Simulation summary

At the r2SCAN+rVV10 level, a C atom (in a molecule with no bond to the surface; bonded to 2 H, N and C; C-N 1.46 Å, C-C 1.52 Å) of intact adsorbed Ta(NtBu)(NEt2)3 on β-Si₃N₄(0001) (6.0 NH₂/nm², 6.0 NH/nm²) (coverage 0.67 per nm²) shows a minimum bond distance r_min(C–H) of 1.09 Å, a maximum C–H bond length of 1.10 Å and a z − z(top heavy atom of the adsorbate-free surface) of 2.3 Å.

At the HSE06 on r2SCAN geometries level, an In atom (with a share of the trapped electrons; neighbours O at 2.07, 2.13, 2.15 and 2.45 Å; nearest metal In at 2.91 Å; 2.76 Å from the defect) at interstitial H (charge -1; as a hydroxyl; nearest metals Ga at 2.7 Å, Ga at 2.7 Å, In at 2.8 Å, In at 2.8 Å and Ga at 3.2 Å) in amorphous In-Ga oxide (In:Ga = 3:1) (remark: such values missed their lab check, which had only other elements; a learned potential made the glass; metals trap two of the electrons, and in HSE06 such forms are almost never as stable as charge +1; includes a lasting rearrangement of the glass) shows a ¹¹⁵In NQCC (C_Q) of 239 MHz and a η_Q of 0.75.